DFT results

[SCAN] BeZnSe2 (I-42d), (110) surface, 9.7 Å film (remark: doubtful: it includes the strain energy of another functional's geometry): surface energy per unit area = 0.50 J/m²
[GGA-PBEsol] MgZnO2 (C2/m), (010) surface, 7.6 Å film (remark: doubtful: it includes the strain energy of another functional's geometry): surface energy per unit area = 1.94 J/m²